Computed values

Sn4GeS5 (I4) by DFT-r2SCAN → effective hole mass parallel to the ab plane 0.29 m_0, mh* along c 0.55 m_0
K2NaAgSe2 (Ibam, orthorhombic) by r2SCAN+rVV10 → mh* along c 0.88 m_0, hole effective mass along the a axis 1.2 m_0